DFT results

Calculations on As2OS2 (P21/c) with HSE06+D3 yield an E_form of -0.38 eV atom⁻¹.
Calculations on Ba5Pa4O15 (P-3c1, No. 165) with DFT (r2SCAN) yield an E_form of -3.60 eV atom⁻¹.
Calculations on HfW7N12 (P-31m, No. 162) with DFT (r2SCAN) yield an E_form of -0.71 eV atom⁻¹.
Calculations on CaFe2P2 (I4/mmm, No. 139) with DFT (PBEsol) yield an E_form of -0.95 eV atom⁻¹.
Calculations on LiAgSiTe3 (Cc) with r²SCAN+rVV10 yield an E_form of -0.34 eV atom⁻¹.
With DFT (r2SCAN), we obtain for Li2Zr3N4 (P3m1, No. 156) an E_form of -1.48 eV atom⁻¹.
Calculations on Ba2ZrSi2 (Ibam, No. 72) with r²SCAN+rVV10 yield an E_form of -0.47 eV atom⁻¹.
With DFT (r2SCAN), we obtain for Ti3C2Sb (P-3m1, No. 164) an E_form of -0.83 eV atom⁻¹.